Simulation summary

DFT-r2SCAN predicts that NdPt5 (P6/mmm, #191) (remark: 4f moments left out) has a magnetic moment of 0.0 μB per atom.